- wurtzite AlN, Zr hopping between interstitial positions, path: the lowest for long-range travel within one plane, charge +2: PBEsol (remark: not checked against measurements) migration energy barrier 2.02 eV, pressure derivative of the migration barrier, dE_m/dP -2.8 Å^3, rate of change of the diffusion barrier with equibiaxial tensile strain in the (001) plane 47 meV/%, lower limit over orientations of the slope of hopping barrier versus tensile strain, uniaxial loading along [100] -5 meV/%, maximum strain derivative of the migration barrier over orientations, uniaxial stress along [100] (tensile strain positive) 50 meV/%
- Rh (Fm-3m), Al diffusion by exchange with a vacancy, replacing rhodium, with a rhodium-site vacancy as its partner: optB86b-vdW on r2SCAN geometries (remark: not checked against measurements) migration energy for three-dimensional diffusion 1.66 eV, maximum saddle-point energy of the dopant-moving jumps, with the lowest dopant–vacancy pair as zero 0.71 eV, binding energy of the solute–vacancy pair (positive values mean binding) 0.06 eV
- Pt₂Si (I4/mmm), Pt monovacancy (V_{Pt}): RPBE (remark: the same calculation in r2SCAN missed its lab check on diffusion in compounds) basal-plane migration energy 1.11 eV, activation energy for diffusion in the basal plane (formation + migration), stoichiometric crystal at 300 °C 2.15 eV, migration energy along the c axis 1.58 eV, c-axis diffusion activation energy Q, E_f + Em, stoichiometric composition at 300 °C 2.62 eV
- Ta (Im-3m), Mo diffusion by exchange with a vacancy, replacing tantalum, with a tantalum-site vacancy as its partner: RPBE on r2SCAN geometries (remark: not checked against measurements) migration energy for three-dimensional diffusion 1.21 eV, maximum saddle-point energy of the dopant-moving jumps, with the lowest dopant–vacancy pair as zero 1.21 eV, binding energy of the solute–vacancy pair (positive values mean binding) 0.10 eV
- diffusion of the interstitial O in bulk L12 Al3Sc: r²SCAN (remark: not checked against measurements) activation energy for migration 0.59 eV
- C54 TiSi₂, F hopping between interstitial positions, path: the lowest for long-range travel along one line: PBEsol (remark: not checked against measurements) migration energy barrier 0.23 eV
- anatase TiO₂, Na hopping between interstitial positions, path: the lowest for long-range travel, charge +1: r²SCAN (remark: not checked against measurements) migration energy barrier 0.52 eV, pressure derivative of the migration barrier, dE_m/dP 3.1 Å^3, rate of change of the diffusion barrier with equibiaxial tensile strain in the (001) plane 48 meV/%, lower limit over orientations of the slope of hopping barrier versus tensile strain, uniaxial loading along [100] -79 meV/%, maximum strain derivative of the migration barrier over orientations, uniaxial stress along [100] (tensile strain positive) 118 meV/%
- monoclinic HfO2 (P21/c), Co migration by the interstitial mechanism, path: the lowest for long-range travel within one plane, charge 0: r²SCAN (remark: not checked against measurements) migration energy barrier 2.14 eV
- diffusion of the Co self-interstitial in bulk CoSi2: RPBE (remark: the same calculation in r2SCAN missed its lab check) activation energy for migration 2.33 eV
- W (Im-3m), Mo diffusion by exchange with a vacancy, replacing tungsten, with a tungsten-site vacancy as its partner: r²SCAN (remark: not checked against measurements) migration energy for three-dimensional diffusion 1.87 eV, maximum saddle-point energy of the dopant-moving jumps, with the lowest dopant–vacancy pair as zero 1.65 eV, binding energy of the solute–vacancy pair (positive values mean binding) 0.02 eV
- Ge-I, Ti hopping between interstitial positions, path: the lowest for long-range travel, charge +1: r²SCAN migration energy barrier 1.21 eV
- diamond cubic Si (Fd-3m), Zr hopping between interstitial positions, path: the lowest for long-range travel, charge +1: PBEsol (remark: a change of spin could lower the barrier) migration energy barrier 2.51 eV
- diffusion of the interstitial H along the Σ3 (112)[1-10] symmetric tilt grain boundary in rock-salt TiN: RPBE (remark: not checked against measurements) migration barrier along [1-10] 1.34 eV, migration barrier along [11-1] 1.93 eV, minimum migration barrier over directions, relative to the bulk value 1.15 eV, migration barrier in the easiest direction minus the bulk's, plus the segregation energy -1.40 eV
- Ru2Al3 (I4/mmm), interstitial Al: PBEsol (remark: the same calculation in r2SCAN missed its lab check on diffusion in compounds; a lower path may exist; uses lower magnetic states in which it wasn't relaxed) migration energy along the c axis 1.84 eV, c-axis diffusion activation energy Q, E_f + Em, stoichiometric composition at 300 °C 6.98 eV
- Ni vacancy on MnP-structured NiSi(011) with Si termination, ideal bulk truncation, energetically most favorable termination: r²SCAN (remark: this method missed its lab check on pure metals' adatoms; a lower path may exist) migration barrier along [100] 1.28 eV, activation energy for diffusion along [100] (formation + migration), stoichiometric crystal at 300 °C 2.04 eV
- cubic Y₂O₃, Al hopping between interstitial positions, path: the lowest for long-range travel, charge +3: HSE06 (remark: not checked against measurements) migration energy barrier 2.03 eV, pressure derivative of the migration barrier, dE_m/dP -4.7 Å^3, rate of change of the diffusion barrier with equibiaxial tensile strain in the (001) plane, lowest value over orientations -13 meV/%, highest slope of migration energy vs. tensile biaxial strain in the (001) plane among hop orientations 83 meV/%, lower limit over orientations of the slope of hopping barrier versus tensile strain, uniaxial loading along [110] -45 meV/%, maximum strain derivative of the migration barrier over orientations, uniaxial stress along [110] (tensile strain positive) 90 meV/%